First-principles data

formula  space group  system  functional  remark  result
Lu2Pb2O7  No. 12  -  DFT-PBEsol  -  lowest optical phonon at the zone centre (negative if imaginary) -144.4 cm⁻¹
InGaTe2  R3m  -  PBE+D3(BJ)  without LO-TO splitting  top optical phonon 241 cm⁻¹
AlInGaN3  No. 107  -  SevenNet-l3i5 (machine-learned potential)  without LO-TO splitting  top optical phonon 664 cm⁻¹
In2GaAs2Sb  P3m1  on the lattice of In2GaP2Sb  r²SCAN+rVV10  -  density of states within about 0.2 eV of the Fermi level 0.041 states/eV per atom
auric oxide (Au2O3)  No. 43  -  HSE06@PBE  -  calculated smallest direct gap 2.777 eV
GeTiO4  No. 65  -  DFT-r2SCAN  -  bulk modulus 241 GPa
Ti2TaAlRu4  P4/mmm  -  DFT-r2SCAN  -  density of states within about 0.2 eV of the Fermi level 0.152 states/eV per atom
Bi2Te  P-3m1  +1.5% biaxial strain in the (0001) plane, other dimensions held  DFT-PBE  -  mean distance to the nearest neighbour 3.154 Å; shortest distance from Bi to its first shell of neighbours 3.107 Å; longest distance from Bi to its first shell of neighbours 3.530 Å
Fe2CoNi  No. 25  +2.4% shear, axes [001] and [010]  DFT-PBEsol  -  mean distance to the nearest neighbour 2.455 Å; shortest distance from Ni to its first shell of neighbours 2.457 Å; longest distance from Ni to its first shell of neighbours 2.503 Å
IrCo3Si4  No. 146  uniaxial strain ε = -1% along [0001]  SevenNet-0 (machine-learned potential)  -  volume 11.6 Å³ per atom
HfTi2VS8  No. 47  biaxially strained by -2% in the (100) plane  DFT-PBE  -  longest distance from Ti to its first shell of neighbours 2.551 Å; strain normal to the (100) plane 2.088 %
Pd2TeSe3  P21  -  DFT-PBEsol  -  lattice constant a 6.257 Å; lattice constant b 6.250 Å; lattice constant c 6.265 Å; density 7.826 g/cm³; mean distance to the nearest neighbour 2.566 Å; β of the conventional cell 90.99 °
TiWCo6  No. 187  -  PET-OMat-S (machine-learned potential)  -  bulk modulus 219 GPa
HfZrSe4  -  two-dimensional (2D) nanosheet, uniaxial Δa/a_0 = -3%, with a the shortest lattice vector  DFT-PBE  doubtful: the gap is so narrow that the bands may be crossed or inverted  calculated smallest direct gap 0.120 eV
HfIr2NiSi4  No. 6  biaxially strained by -0.8% in the (010) plane  DFT-PBE  -  volume 14.6 Å³ per atom
Zn2PBr  -  sheet, +1.5% uniaxial strain along a shortest lattice vector, other dimensions held  DFT-PBEsol  -  energy relative to the unstrained cell 1.411 meV/atom; uniaxial stress, positive in tension 1.002 N/m